Calculated properties

With transition-state theory on r²SCAN+rVV10 (no better than guessing on published processes), we obtain for the initial uptake of trimethylaluminium after the inhibitor (dimethylamino)trimethylsilane (100 Pa; a full layer wherever it stays) on bare W(110) versus amorphous SiO2 with 4.1 OH per nm² (precursor at 10 Pa) (remark: this method missed its lab check on sticking probabilities; first steps on ideal surfaces, not a film's selectivity; one patch of a glass that a learned potential made; the slab has a lower form; this approach missed its lab check on selectivity; uptake on SiO2 is rough; uptake on W(110) is rough) a log10 of the uptake rate ratio of W(110) to SiO2 at 150 °C of 12.9.